First-principles data

rutile magnesium difluoride, substitutional Li impurity at the Mg site
functional: DD-RSH-CAM
distance from the Li atom to its nearest neighbour, F (charge +1): 1.95 Å
displacement of the Li atom from the lattice site (charge +1): 0.00 Å
distance from the Li atom to its nearest neighbour, F (charge 0): 1.77 Å
displacement of the Li atom from the lattice site (charge 0): 0.38 Å
distance from the Li atom to its nearest neighbour, F (charge -1): 2.03 Å
displacement of the Li atom from the lattice site (charge -1): 0.01 Å